First-principles data

Crystal, Symmetry, System, experiment, Functional, Cohesive energy [eV per atom]
C15 GdRh2, -, -, -, r²SCAN+rVV10, 6.05
A15 Nb3Ge, Pm-3n, -, -, DFT (r2SCAN), 6.13
tetragonal CoF2, No. 136, on the r2SCAN+U structure, cohesive energy 4.37 eV per atom (heats of formation), RPA, 4.10
A15 Zr3Au, Pm-3n, -, -, r²SCAN+rVV10, 5.82
CuAl2-type Mn2B, -, -, -, r²SCAN+rVV10, 4.72
monoclinic Na2CdGe2S6, No. 9, -, -, DFT (r2SCAN), 3.43
tetragonal PdS, -, -, cohesive energy 3.8 eV per atom, r²SCAN+rVV10, 4.23
double perovskite Ca3WO6, -, -, -, DFT (r2SCAN), 6.18
MnSO4, Cmcm, -, -, r²SCAN+rVV10, 4.76
rock salt CaSe, -, -, cohesive energy 185 kcal/mol (six-coordinate structure), r²SCAN+rVV10, 4.79
cubic ScNi, No. 221, -, -, DFT (r2SCAN), 4.79
jeppeite (K2Ti6O13), C2/m, -, -, r²SCAN+rVV10, 6.50
orthorhombic MoI2, No. 64, -, -, DFT (r2SCAN), 3.19
Al2SiO4(OH)2, Pnma, -, -, DFT (r2SCAN), 5.65
full-Heusler Ru2MnSi, -, on the r2SCAN structure, -, RPA, 5.49
orthorhombic BaBr2, No. 62, on the r2SCAN+rVV10 structure, cohesive energy 275.8 kcal/mol, AFQMC, 4.15